When the aqueous cleavage of the Si-H bond of SiH-H on an edge of a ten-atom cage cut from silicon and capped with H, as on a (100) face (a cluster model of silicon) by HF with H3O⁺ (3 further explicit waters, etchant at 1 mol/L, its parts already together, direct path with no adduct) is calculated with LC-ωPBE-D3(BJ)/SMD//B3LYP-D4 (remark: this method missed its lab check), the Gibbs free energy of the reactant complex relative to the separated reactants at 25 °C is 29.9 kJ/mol, the G(TS) − ΣG(isolated reactants) at 25 °C for Si–F formation and Si–H scission with transfer of 3 H is 100.4 kJ/mol and the ΔGPC relative to isolated reactants (T = 25 °C) is -34.6 kJ/mol.